First-principles data

ThTaO4Cl (P-1) by DFT (r2SCAN) => formation energy -3.3 eV/atom
BaBO<sub>2</sub>Cl (P2<sub>1</sub>, no. 4) by DFT (r2SCAN) => formation energy -2.9 eV/atom
VRe<sub>2</sub>Ga (P4/mmm, no. 123), treated as non-magnetic by DFT (r2SCAN) => formation energy -0.1 eV/atom
cesium palladium iodide (Cs2PdI6) (I4/mmm) by r²SCAN+rVV10 => formation energy -0.9 eV/atom
half-Heusler LiMgBi by DFT (r2SCAN) => formation energy -0.5 eV/atom
ordered Na<sub>0.75</sub>Li<sub>0.25</sub>ReO<sub>4</sub> (P-43m, no. 215) by hybrid DFT (HSE06) => formation energy -1.8 eV/atom
Ne<sub>2</sub>Tl<sub>2</sub>Ca<sub>7</sub>O<sub>8</sub> (P-3m1, no. 164) by r²SCAN+rVV10 => formation energy -2.5 eV/atom
ScMo2N4 (Pnnm) by DFT (r2SCAN) => formation energy -1.0 eV/atom
VO (P-6m2) by r²SCAN+U => formation energy -2.1 eV/atom [experiment: VO (face-centred cubic, Fm-3m): formation enthalpy -431.8 kJ/mol (298 K)]
ordered ThI2.5Br0.5Cl (P1) by r²SCAN+rVV10 => formation energy -1.7 eV/atom
tavorite-type LiMg(SO<sub>4</sub>)F by hybrid DFT (HSE06) => formation energy -2.3 eV/atom
double perovskite RuNiGd2O6 by r²SCAN+U => formation energy -2.6 eV/atom
Li<sub>2</sub>HfV<sub>2</sub>O<sub>5</sub> (C2/c, no. 15) by DFT (r2SCAN) => formation energy -2.7 eV/atom
GdPd<sub>6</sub>Pt (Fm-3m, no. 225) by DFT (PBE) => formation energy -0.4 eV/atom
Li<sub>3</sub>Mg<sub>2</sub>OsO<sub>6</sub> (Fddd, no. 70) by DFT (r2SCAN) => formation energy -2.2 eV/atom
CaAuF<sub>7</sub> (Imma, no. 74) by DFT (r2SCAN) => formation energy -2.1 eV/atom